DFT results

8H-silicon carbide | LDA (VWN) | calculated width of the largest electronic gap close to E<sub>F</sub> 1.726 eV | calculated gap between the highest occupied and lowest unoccupied levels 1.726 eV [measured: band gap = 2.86 eV (8H, indirect, exciton gap)]